We ran transition-state theory on r²SCAN+rVV10 (no better than guessing on published processes) on the initial uptake of tricarbonyl(trimethylenemethane)ruthenium after the inhibitor trimethoxy(propyl)silane (100 Pa; a layer with a one-molecule gap in each cell wherever it stays) on bare Pt(111) as against amorphous SiO$_2$ with 4.1 × 10¹⁴ OH/cm² (precursor at 10 Pa) (remark: this method missed its lab check on sticking probabilities; first steps on ideal surfaces, not a film's selectivity; one patch of a glass that a learned potential made; the reference surface relaxed to a lower form; the slab has a lower form; this approach missed its lab check on selectivity; uptake on Pt(111) is rough) and found that its log10 of the uptake rate on Pt(111) over that on SiO2 (150 °C) is 7.6.